Simulation summary

Within r2SCAN ΔSCF on r2SCAN+rVV10 geometries, an N atom (in C4H13N2OTi; bonded to 2 C and Ti) of the adsorbed product of the step O-Ti(NMe2)3* + H2O → O-Ti(NMe2)2(OH)* + HNMe2 (earlier: Ti(NMe2)4 binds at O-H and loses NMe2 as HNMe2) on amorphous Ta2O5 bearing 4.7 OH groups per square nanometer (coverage 0.79 × 10¹⁴ cm⁻²) (remark: its lab check passed, but had no case like this; one small patch, and a learned potential made the glass; the surface is metastable, as it has a lower form; the product may have lower forms) is found to have a core-level N 1s binding energy (from the vacuum level of the adsorbate-free surface, calibrated to one measured line) of 402.87 eV.
An N atom (in C8H25HfN4; bonded to H, 2 C and Hf) of reacted Hf(NMe2)4 (turned into C8H25HfN4 (with H from the slab, on O)) on Si0.5Ge0.5(100) with Si–OH and Ge–H on every dimer, alternating sides along the dimer row (coverage 0.82 × 10¹⁴ cm⁻²) was studied in r2SCAN ΔSCF on r2SCAN+rVV10 geometries (remark: its lab check passed, but had no case like this; one random arrangement of the alloy; other products may be lower), where its core-level N 1s binding energy (from the vacuum level of the adsorbate-free surface, calibrated to one measured line) equals 404.20 eV.
An added N atom (bonded to 4 Al at 1.84 to 1.86 Å; 2.1 Å into the amorphous Al2O3 from the interface) at an O vacancy with 2 N in place of 2 O beside it (charge 0; 0.7 Å into the amorphous Al2O3 from the interface) in a stack of amorphous InGaZn4O7 capped with amorphous Al2O3 was studied in r2SCAN ΔSCF on HSE06 geometries (remark: atoms' shifts narrowly missed their lab check; one small model of the interface; includes a wider rearrangement of the stack; atoms move off their sites), where its core-level N 1s binding energy (on a scale that puts the mean O 1s line of the amorphous Al2O3 at 531 eV, calibrated to one measured line of each element) equals 396.43 eV.
Within PBEsol ΔSCF on r2SCAN+rVV10 geometries, an N atom (bonded to 2 C and Zr) of intact adsorbed Zr(NMe2)4 on bare MgO(100) (coverage 0.71 per nm²) (remark: its lab check passed, but had no case like this) is found to have a core-level N 1s binding energy (from the vacuum level of the adsorbate-free surface, calibrated to one measured line) of 402.08 eV.